{"compound": "Sn7Ir2Ru", "space_group": "Fmm2, No. 42", "method": "r²SCAN", "ωp [eV]": 2.21, "root-mean-square Fermi velocity [×10⁵ m/s]": 3.61, "ρ·λ [×10⁻¹⁶ Ω m²]": 41.7, "lowest free-carrier plasma energy [eV]": 2.18, "maximum plasma frequency [eV]": 2.25, "product of resistivity and electron mean free path along the most favourable axis [×10⁻¹⁶ Ω m²]": 41.1}
{"compound": "ZnAuRhSc", "space_group": "F-43m, No. 216", "method": "r²SCAN", "ωp [eV]": 6.52, "root-mean-square Fermi velocity [×10⁵ m/s]": 6.94, "ρ·λ [×10⁻¹⁶ Ω m²]": 8.23}
{"compound": "GaNiCoV", "space_group": "I-4m2, No. 119", "method": "r²SCAN", "ωp [eV]": 2.69, "root-mean-square Fermi velocity [×10⁵ m/s]": 2.08, "ρ·λ [×10⁻¹⁶ Ω m²]": 15.4, "lowest free-carrier plasma energy [eV]": 2.42, "maximum plasma frequency [eV]": 3.17, "product of resistivity and electron mean free path along the most favourable axis [×10⁻¹⁶ Ω m²]": 11.6}
{"compound": "ZrFe2Ba3O9", "space_group": "P-3m1, No. 164", "method": "r2SCAN+U", "ωp [eV]": 1.37, "root-mean-square Fermi velocity [×10⁵ m/s]": 3.35, "ρ·λ [×10⁻¹⁶ Ω m²]": 96.8, "lowest free-carrier plasma energy [eV]": 1.30, "maximum plasma frequency [eV]": 1.41, "product of resistivity and electron mean free path along the most favourable axis [×10⁻¹⁶ Ω m²]": 92.2}